DFT results

| formula | symmetry | system | method | remark | result | observed |
|---|---|---|---|---|---|---|
| WNiB$_2$ | Pnma, No. 62 | - | r²SCAN, with independent particles | - | film's extinction coefficient k at 193 nm 2.02; film's refractive index n at 193 nm 2.09; thickness for an optical density of 3 at 193 nm 52 nm | - |
| FeAl$_3$O$_6$ | R3, No. 146 | temperature: 300, grain: 20 | Boltzmann equation in r²SCAN+U | without scattering by spins | mean lattice thermal conductivity at 300 K by the Boltzmann equation in r2SCAN+U 18.50 W/(m K); lattice thermal conductivity in its worst direction at 300 K by the Boltzmann equation in r2SCAN+U 18.28 W/(m K); ratio of the best direction's lattice thermal conductivity to the worst's at 300 K by the Boltzmann equation in r2SCAN+U 1.04; mean lattice thermal conductivity in r2SCAN+U at 300 K in grains of 20 nm 6.0 W/(m K) | - |
| TaMo$_2$ (01-12) surface | P-3m1, No. 164 | - | r²SCAN | - | surface energy 3.19 J/m2 | - |
| Pr$_2$Fe$_2$O$_3$Te$_2$ | I4/mmm, No. 139 | - | r²SCAN | - | bulk modulus 82 GPa | - |
| ordered Cd$_{0.5}$Zn$_{0.5}$Te | I-42d, No. 122 | - | a fit to the RPA's screening (on r²SCAN's bands) | - | inverse range of the screening 1.15 Å⁻¹ | - |
| CaLa$_2$Th(BO$_3$)$_4$ | P-1, No. 2 | - | r²SCAN | - | calculated least direct gap 5.08 eV | - |
| LaPd$_4$Ag (041) surface | Cmmm, No. 65 | - | r²SCAN | - | surface energy 1.31 J/m2 | - |
| La$_2$Ti$_2$O$_7$ | P2$_1$, No. 4 | - | r²SCANh | - | calculated band gap 4.22 eV | band gap 3.8 eV (monoclinic perovskite) |
| CuHg$_2$AlTe$_4$ (102) surface | I-42m, No. 121 | - | r²SCAN | - | surface energy 0.27 J/m2 | - |
| SrSb$_2$Te$_2$Se$_8$ | C222$_1$, No. 20 | nonmagnetic calculation | r²SCAN | - | density 4.90 g/cm³; cohesive energy 2.85 eV/atom | - |
| CsHgGaSe$_3$ | C2/c, No. 15 | - | r²SCAN | - | density 5.60 g/cm³; energy above competing phases 11 meV/atom; cohesive energy 2.79 eV/atom | - |
| Sc$_2$AsS | P4/mmm, No. 123 | - | r²SCAN | - | net moment 0.00 μB/atom | - |